DFT results

Task: estimate the DFT (r2SCAN) result for a Ni-on-Pt substitution (Ni_Pt) (11-fold site) in Pt2Si (P31m) (1-in-18 replacement).
Answer: average DOS within approximately ±0.4 eV of the Fermi level 0.195 states/eV per atom

Task: estimate the DFT (LDA) result for Sc4C2F3 (P-3m1).
Answer: computed band gap 0.00 eV

Task: estimate the r2SCAN+SOC result for a neutral Al-site vacancy (V_Al) (next to 10 Mg) in Al3Mg9Ba (P-1) (26-atom supercell).
Answer: average DOS within approximately ±0.4 eV of the Fermi level 0.382 states/eV per atom

Q: What does hybrid DFT (HSE06) give for the (001) surface of Bi2Ir (C2/m) (17.5 Å thin film)?
A: The workfunction is 3.91 eV.